DFT results

Calculations on the point defect Ga_N in gallium nitride (charge -1, spin 1/2, about Cs symmetry, nucleus: Ga with 3 N at 1.97 to 1.98 Å and 1 Ga at 2.20 Å, 2.2 Å from the atom with the most spin) with HSE06 (remark: the isotropic part lacks core polarization) yield a principal ⁶⁹Ga hyperfine value (smallest in size) of -38.3 MHz, a principal ⁶⁹Ga hyperfine value (middle in size) of -50.1 MHz and a principal ⁶⁹Ga hyperfine value (largest in size) of -51.8 MHz.
Calculations on the point defect Zn_Ga in beta-gallium oxide (C2/m) (charge 0, spin 1/2, on the Ga site with 4 O at a mean 1.84 Å, about Cs symmetry, nucleus: Ga with 6 O at 1.92 to 2.08 Å, 2.05 Å from the atom with the most spin, mean of 2 alike) with HSE06 (remark: the isotropic part lacks core polarization) yield a principal ⁶⁹Ga hyperfine value (smallest in size) of -50.2 MHz, a principal ⁶⁹Ga hyperfine value (middle in size) of -51.1 MHz and a principal ⁶⁹Ga hyperfine value (largest in size) of -52.5 MHz.
Calculations on Zn_Ga-N_O in IGZO (P2/m) (Ga and Zn ordered in rows, charge +3, spin 1/2, on the O site with 1 Ga and 3 In at a mean 2.15 Å, about C1 symmetry, nucleus: Ga with 5 O at 1.85 to 2.23 Å, 3.52 Å from the atom with the most spin) with HSE06 (remark: the isotropic part lacks core polarization) yield a principal ⁶⁹Ga hyperfine value (smallest in size) of 0.09 MHz, a principal ⁶⁹Ga hyperfine value (middle in size) of 0.22 MHz and a principal ⁶⁹Ga hyperfine value (largest in size) of 1.42 MHz.
Calculations on Ga on As's site in zinc-blende GaAs (F-43m) (charge +1, spin 3/2, about Td symmetry, nucleus: Ga with 4 As at 2.45 to 2.47 Å, 6.21 Å from the atom with the most spin, mean of 12 alike) with HSE06 (remark: the ground state is unsure; the isotropic part lacks core polarization) yield a principal ⁶⁹Ga hyperfine value (smallest in size) of 6.56 MHz, a principal ⁶⁹Ga hyperfine value (middle in size) of 6.77 MHz and a principal ⁶⁹Ga hyperfine value (largest in size) of 13.2 MHz.
Calculations on the point defect V_Ga in gallium phosphide (charge -2, spin 1/2, about C3v symmetry, nucleus: Ga with 4 P at 2.36 to 2.37 Å, 4.5 Å from the atom with the most spin, mean of 3 alike) with HSE06 (remark: the isotropic part lacks core polarization) yield a principal ⁶⁹Ga hyperfine value (smallest in size) of -9.09 MHz, a principal ⁶⁹Ga hyperfine value (middle in size) of -9.43 MHz and a principal ⁶⁹Ga hyperfine value (largest in size) of -10.1 MHz.